crystal, space group, case, method, remark, magnetic moment [μB/atom]
Y2Co6Al3B, P-6m2, -, r2SCAN, doubtful, 0.32
Co3Sr, R-3m, -, HSE06, -, 1.30
CrO2Sr, P4/mmm, +2% equibiaxial strain in (100), PBEsol+SOC, -, 0.00
Co3CuPt, R3m, pressurized to 10 GPa, mTASK, -, 1.22
CrAu4, I4/m, spins parallel, r2SCAN, -, 0.81
Gd2BiO2, I4/mmm, -, PBEsol, -, 2.79
F6PbRh, R-3, -, PBEsol, -, 0.12
Cr2HfN5Ti2, R3m, -1.2% equibiaxial strain in (10-10), PBEsol, -, 0.39
Fe2MnPd2Pt, C2/m, lattice parameters set to MnFe2PtNi2 values, r²SCAN-L, -, 1.65
Co6Fe5In, Immm, "ε_biax = +1.6% in the (001) plane, all other strains zero", HSE06, -, 2.08
AlMnRuTi, F-43m, moments aligned in the same direction, PBEsol, -, 0.47
rock-salt neptunium monophosphide, -, -, r2SCAN, -, 1.90